Computed values

Task: estimate the HSE06 on r2SCAN+rVV10 geometries result for a substrate-free HfO2 film 6 cation layers thick, cut parallel to the (100) plane of the monoclinic P21/c crystal (with 2 HCl taken up on each face per 27 Å² cell) (remark: this method missed its lab check; sensitive to the arrangement of H; the k-mesh can miss a band edge).
Answer: ionization energy from the bulk VBM averaged over both surfaces 9.38 eV

Q: What does r2SCAN+rVV10 give for a free-standing (112) film of 8 cation layers cut from tetragonal (P42/nmc) ZrO2 (indexed on a 3.6 × 3.6 × 5.2 Å cell, with 1 × (O replaced by NH) on each face per 37 Å² cell) (remark: the same calculation in HSE06 missed its lab check; it may have no barrier to the lower form; sensitive to the arrangement of H; only metastable; the k-mesh can miss a band edge)?
A: The ionization energy from the bulk VBM averaged over both surfaces is 7.14 eV.

Q: What does r2SCAN+rVV10 give for a free-standing (01-12)-cut membrane of corundum-structured Al2O3 (R-3c) comprising 10 cationic layers (indexed on a 4.8 × 4.8 × 13.0 Å cell, bare) (remark: not checked against measurements; the k-mesh can miss a band edge)?
A: The ionisation energy (mean of both faces) is 6.59 eV, the electron affinity averaged over both surfaces is 1.73 eV and the computed energy gap (counting any surface states) is 4.85 eV.

Task: estimate the r2SCAN+rVV10 result for an isolated slab with 3 metal-atom layers built from bulk ferroelectric Pca21 Hf0.5Zr0.5O2 in the (111) orientation (polar axis c, Hf and Zr in alternate planes, with 1 × (OH⁻ added on the positive face and H⁺ added on the negative face) per 45 Å² cell) (remark: the same calculation in HSE06 missed its lab check; sensitive to the arrangement of H; the k-mesh can miss a band edge).
Answer: bulk-referenced ionization potential of the positively polarized surface 6.98 eV and ionization energy from the bulk VBM at the negative polar surface 6.56 eV